a mean-field microkinetic model on optB88-vdW//rev-vdW-DF2 (worse than guessing on published processes) predicts that thermal ALD of Ru on Ru(0001) from Ru(chd)(CO)3, then H2O (doses: 10 Pa for 2 s then 100 Pa for 10 s, with 5 s purges, chd: 1,3-cyclohexadiene) (remark: this model missed its lab check; the model has no sink for the precursor's carbon, so any that stays limits growth; unlimited, CVD-like growth from an endless supply of gas, with solid C favoured) has a net Ru GPC at 100 °C of 2.5 atoms/nm², a net Ru GPC at 200 °C of 1900 atoms/nm², a net Ru GPC at 300 °C of 85000 atoms/nm² and a net Ru GPC at 400 °C of 120000 atoms/nm².
a mean-field microkinetic model on rev-vdW-DF2 (worse than guessing on published processes) gives the RuCl4 → SiHCl3 → H2 thermal ALD cycle for RuSi on the Ru/Si-terminated RuSi(110) substrate (CsCl structure type) (doses: 10 Pa for 2 s then 100 Pa for 10 s then 100 Pa for 10 s, with 5 s purges) (remark: this model missed its lab check; growth from the precursor alone may be false; some by-products' volatility is assumed; unlimited, CVD-like growth from an endless supply of gas; the amount may depend on the film's assumed reach; the outcome rests on a by-product's vapour pressure, which is very unsure) a net Ru GPC at 400 °C of 32 atoms/nm² and a net Si GPC at 400 °C of 34 atoms/nm².